Q: What does r2SCAN shifted to the HSE06 gap give for RbPb2Nb3O10 in P4/mmm?
A: The refractive index n (λ → ∞) is 2.22, the ion-clamped dielectric constant is 4.94, the RI at 589 nm is 2.30, the birefringence Δn at long wavelengths is 0.001, the birefringence at a wavelength of 589 nm is 0.013 and the energy at which direct absorption first reaches 1 per micrometre is 3.96 eV.

Task: estimate the r2SCAN+rVV10 shifted to the HSE06 gap result for NaTl₂AsCl₆ in R3̄.
Answer: refractive index n (λ → ∞) 2.07, ion-clamped dielectric constant 4.29, RI at 589 nm 2.15, birefringence Δn at long wavelengths 0.006, birefringence at a wavelength of 589 nm 0.003 and Abbe number V_d 18

Task: estimate the r2SCAN+U shifted to the HSE06 gap result for MnSO4 in F-43m.
Answer: refractive index n (λ → ∞) 1.41, ion-clamped dielectric constant 2.00, RI at 589 nm 1.42, Abbe number V_d 56, energy at which direct absorption first reaches 1 per micrometre 6.35 eV and calculated absorption threshold measured from the band-gap energy 0.38 eV

Task: estimate the r2SCAN+rVV10 shifted to the HSE06 gap result for NaOsCl₆ in R3̄.
Answer: refractive index n (λ → ∞) 2.21, ion-clamped dielectric constant 4.87, RI at 589 nm 2.69, birefringence Δn at long wavelengths 0.023, birefringence at a wavelength of 589 nm 0.147 and energy at which direct absorption first reaches 1 per micrometre 2.17 eV

Q: What does r2SCAN shifted to the HSE06 gap give for LaBiO2S in P21/m?
A: The refractive index n (λ → ∞) is 2.39, the ion-clamped dielectric constant is 5.70, the RI at 589 nm is 2.51, the birefringence Δn at long wavelengths is 0.098, the birefringence at a wavelength of 589 nm is 0.120 and the Abbe number V_d is 15.

Q: What does r2SCAN+U shifted to the HSE06 gap give for Ba2LaFe3O8 in P4/mmm?
A: The refractive index n (λ → ∞) is 2.18, the ion-clamped dielectric constant is 4.73, the RI at 589 nm is 2.27, the birefringence Δn at long wavelengths is 0.020, the birefringence at a wavelength of 589 nm is 0.025 and the energy at which direct absorption first reaches 1 per micrometre is 3.10 eV.

Task: estimate the r2SCAN shifted to the HSE06 gap result for Y₃AgO₆ in P1̄.
Answer: refractive index n (λ → ∞) 2.21, ion-clamped dielectric constant 4.87, RI at 589 nm 2.36, birefringence Δn at long wavelengths 0.442, birefringence at a wavelength of 589 nm 0.611 and energy at which direct absorption first reaches 1 per micrometre 2.68 eV

Task: estimate the r2SCAN+rVV10 shifted to the HSE06 gap result for PbBi2O4 in C2/m.
Answer: refractive index n (λ → ∞) 2.38, ion-clamped dielectric constant 5.68, RI at 589 nm 2.52, birefringence Δn at long wavelengths 0.132, birefringence at a wavelength of 589 nm 0.169 and Abbe number V_d 13

Task: estimate the r2SCAN+U+rVV10 shifted to the HSE06 gap result for TlAg2MoCl8 in P-1.
Answer: refractive index n (λ → ∞) 2.04, ion-clamped dielectric constant 4.14, RI at 589 nm 2.16, birefringence Δn at long wavelengths 0.129, birefringence at a wavelength of 589 nm 0.151 and energy at which direct absorption first reaches 1 per micrometre 1.90 eV

Task: estimate the r2SCAN shifted to the HSE06 gap result for Ho₂UN₄ in Pbam.
Answer: refractive index n (λ → ∞) 2.73, ion-clamped dielectric constant 7.47, RI at 589 nm 2.93, birefringence Δn at long wavelengths 0.075, birefringence at a wavelength of 589 nm 0.092 and energy at which direct absorption first reaches 1 per micrometre 2.82 eV

Task: estimate the r2SCAN+U shifted to the HSE06 gap result for BaNiCo₂F₈ in P1̄.
Answer: refractive index n (λ → ∞) 1.53, ion-clamped dielectric constant 2.34, RI at 589 nm 1.54, birefringence Δn at long wavelengths 0.036, birefringence at a wavelength of 589 nm 0.038 and Abbe number V_d 62

Q: What does r2SCAN shifted to the HSE06 gap give for Sr₂MgUS₅ in Cmc2₁?
A: The refractive index n (λ → ∞) is 2.24, the ion-clamped dielectric constant is 5.00, the RI at 589 nm is 2.37, the birefringence Δn at long wavelengths is 0.167, the birefringence at a wavelength of 589 nm is 0.299 and the energy at which direct absorption first reaches 1 per micrometre is 2.46 eV.

Q: What does r2SCAN shifted to the HSE06 gap give for YAgF₄ in I4₁md?
A: The refractive index n (λ → ∞) is 1.51, the ion-clamped dielectric constant is 2.28, the RI at 589 nm is 1.52, the birefringence Δn at long wavelengths is 0.021, the birefringence at a wavelength of 589 nm is 0.021 and the Abbe number V_d is 64.

Q: What does r2SCAN+rVV10 shifted to the HSE06 gap give for CsTaVS5 in P-1?
A: The refractive index n (λ → ∞) is 2.77, the ion-clamped dielectric constant is 7.66, the RI at 589 nm is 3.00, the birefringence Δn at long wavelengths is 0.704, the birefringence at a wavelength of 589 nm is 1.123 and the energy at which direct absorption first reaches 1 per micrometre is 1.46 eV.

Task: estimate the r2SCAN shifted to the HSE06 gap + SOC result for KTlPb₂Br₆ in R3.
Answer: refractive index n (λ → ∞) 2.14, ion-clamped dielectric constant 4.57, RI at 589 nm 2.37, birefringence Δn at long wavelengths 0.047, birefringence at a wavelength of 589 nm 0.073 and energy at which direct absorption first reaches 1 per micrometre 2.18 eV

Q: What does r2SCAN+U+rVV10 shifted to the HSE06 gap give for Na4AgVCl8 in Cmmm?
A: The refractive index n (λ → ∞) is 1.73, the ion-clamped dielectric constant is 3.01, the RI at 589 nm is 1.88, the birefringence Δn at long wavelengths is 0.144, the birefringence at a wavelength of 589 nm is 0.463 and the energy at which direct absorption first reaches 1 per micrometre is 2.34 eV.

Experimentally, PbO (massicot, Pbcm) has a size of the birefringence of 0.2. Experimentally, PbO (phase not stated) has a refractive index of 2.51 (at 590 nm).
Q: What does r2SCAN+rVV10 shifted to the HSE06 gap give for PbO (lead(II) oxide) in Pmn2₁?
A: The refractive index n (λ → ∞) is 2.54, the ion-clamped dielectric constant is 6.43, the RI at 589 nm is 2.73, the birefringence Δn at long wavelengths is 0.143, the birefringence at a wavelength of 589 nm is 0.206 and the Abbe number V_d is 8.9.

Task: estimate the r2SCAN shifted to the HSE06 gap result for Na₂CaV₄O₁₂ in P4/nbm.
Answer: refractive index n (λ → ∞) 1.95, ion-clamped dielectric constant 3.79, RI at 589 nm 2.00, birefringence Δn at long wavelengths 0.031, birefringence at a wavelength of 589 nm 0.025 and Abbe number V_d 23

Task: estimate the r2SCAN+U shifted to the HSE06 gap result for Li₂GeVO₅ in P4/nmm.
Answer: refractive index n (λ → ∞) 1.83, ion-clamped dielectric constant 3.33, RI at 589 nm 1.85, birefringence Δn at long wavelengths 0.107, birefringence at a wavelength of 589 nm 0.112 and Abbe number V_d 42

Task: estimate the r2SCAN+rVV10 shifted to the HSE06 gap result for InGaZrBr₆ in P3̄1c.
Answer: refractive index n (λ → ∞) 2.27, ion-clamped dielectric constant 5.14, RI at 589 nm 2.62, birefringence Δn at long wavelengths 0.166, birefringence at a wavelength of 589 nm 0.377 and energy at which direct absorption first reaches 1 per micrometre 2.34 eV

Task: estimate the r2SCAN shifted to the HSE06 gap result for KErP4O12 in P21.
Answer: refractive index n (λ → ∞) 1.60, ion-clamped dielectric constant 2.57, RI at 589 nm 1.61, birefringence Δn at long wavelengths 0.007, birefringence at a wavelength of 589 nm 0.008 and Abbe number V_d 82

Task: estimate the r2SCAN+U shifted to the HSE06 gap result for Li₆FeF₈ in Immm.
Answer: refractive index n (λ → ∞) 1.43, ion-clamped dielectric constant 2.04, RI at 589 nm 1.43, Abbe number V_d 96, energy at which direct absorption first reaches 1 per micrometre 7.14 eV and calculated absorption threshold measured from the band-gap energy 2.95 eV

Q: What does r2SCAN+rVV10 shifted to the HSE06 gap give for Cs₂KPb₂Cl₇ in I4/mmm?
A: The refractive index n (λ → ∞) is 1.83, the ion-clamped dielectric constant is 3.34, the RI at 589 nm is 1.90, the birefringence Δn at long wavelengths is 0.018, the birefringence at a wavelength of 589 nm is 0.037 and the Abbe number V_d is 14.

Q: What does r2SCAN shifted to the HSE06 gap give for TbHoSi2O7 in C2?
A: The refractive index n (λ → ∞) is 1.71, the ion-clamped dielectric constant is 2.94, the RI at 589 nm is 1.73, the birefringence Δn at long wavelengths is 0.054, the birefringence at a wavelength of 589 nm is 0.057 and the Abbe number V_d is 65.